DFT results

According to r2SCAN, stannite Cu2FeSnTe4 has a mean atomic volume of 28.5 Å³ per atom.
According to r2SCAN, monoclinic In3AlN4 (Cm, No. 8) has a crystallographic density Dx of 6.26 g/cm³, an energy relative to competing phases of 69 meV atom⁻¹ and a cohesive energy of the solid of 4.16 eV/atom.
At the r²SCAN+rVV10 with independent particles and HSE06's gap, where absorption reaches 1 per μm level, monoclinic Cu2ZnSiTeSe3 (Cm, No. 8) shows a photon energy at α = 1 × 10⁴ cm⁻¹ of 1.52 eV.
At the r2SCAN level, Tm3Ni2Ga9 (Immm) shows a crystallographic density Dx of 8.80 g/cm³, an energy relative to competing phases of 5 meV atom⁻¹ and a D(EF) of 0.30 per eV per atom.
According to r2SCAN, Nd4ZnS3 (I4/mmm) has a r2SCAN resistivity of a square wire of width 8 nm at 300 K, including any spin-orbit correction of 47.1 micro-ohm cm, a r2SCAN Drude scattering time τ of electrons at 300 K, including any SOC correction of 18.8 fs, a phonon contribution to the resistivity at 77 K from Ziman's formula with the r2SCAN functional and any spin-orbit coupling (SOC) correction of 6.42 micro-ohm cm, a r²SCAN intraband plasma frequency with spin-orbit coupling correction, if any of 2.53 eV, a temperature coefficient of the phonon-limited resistivity at 300 K of 0.363 % per K and a maximum-to-minimum directional resistivity ratio from r2SCAN with any spin-orbit coupling correction of 1.41.
In the lab, AgAsSe2 (phase not stated) shows a formation enthalpy of -54.4 kJ/mol, or -0.141 eV/atom (298 K, EMF). At the rev-vdW-DF2 level, rhombohedral AgAsSe2 (R-3m, No. 166) shows a ΔHf of -0.08 eV/atom.
At the phonons alone in r²SCAN, at 300 K level, tetragonal Dy4Bi3Te (I4/mmm, No. 139) shows a 300 K mean free path of conduction electrons of 12.6 nm.
According to r²SCAN+rVV10, a (1 1 0) slab of orthorhombic Rb4PbP2Se8 (Ibam, No. 72) has an E_surf of 0.28 J/m^2.
At the r2SCAN level, Cd2AsI (Pna21) shows a ΔHf of -0.40 eV/atom.
According to PBEsol, a (1 1 0) slab of filled skutterudite KCo4Sb12 (NSP calculation) has an E_surf of 0.88 J/m^2.
According to r²SCAN+rVV10, Li2MgH4 (Cmmm) has a shear modulus of elasticity of 26 GPa and a modulus of elasticity in tension of 61 GPa.
According to r²SCAN+rVV10, a (0 0 1) slab of tetragonal Y5SiTe4 (I4/m, No. 87) has an E_surf of 0.63 J/m^2.
At the r2SCAN level, monoclinic LiNi2Al8 (P21/c, No. 14) shows a mean atomic volume of 14.7 Å³ per atom.
At the r2SCAN level, KGdS2 (R-3m) shows a crystallographic density Dx of 4.08 g/cm³, an energy relative to competing phases of -201 meV atom⁻¹ and a cohesive energy of the solid of 4.84 eV/atom.
According to r2SCAN, tetragonal PrFe4B4 (P42/n, No. 86) has a crystallographic density Dx of 6.86 g/cm³, an energy relative to competing phases of 53 meV atom⁻¹ and a D(EF) of 0.43 per eV per atom.
At the r²SCAN+rVV10 level, a (2 0 -1) slab of monoclinic Fe3Al8 (C2/c, No. 15) shows an E_vac − EF of 4.37 eV.